AgPd2Hf in I4/mmm, with the lattice vectors of HfPd2Cu
functional: r2SCAN meta-GGA
N(E) within ~0.2 eV of EF: 0.321 states/eV per atom
mean Fermi velocity ⟨vF⟩: 6.155 10⁵ m/s

SrBaSe2O8 in R-3
functional: r2SCAN meta-GGA
average volume per atom: 16 Å3/atom

MoTiGe in Pmm2, with the lattice vectors of TiNbGe
functional: r2SCAN meta-GGA
mean distance to the closest neighbouring atom: 2.651 angstrom
mean first-shell distance at the Mo site: 2.674 angstrom

Nb2BaO6 in C2/m
functional: MACE-MPA-0 (machine-learned potential)
isotropic shear modulus μ (Hill approximation): 35.67 GPa
Hill-averaged Young's modulus: 92.59 GPa
ν_VRH: 0.298
polycrystalline longitudinal sound velocity: 5.120 km s⁻¹
speed of sound (shear waves, polycrystal): 2.748 km s⁻¹
Debye temperature (elastic): 359.8 K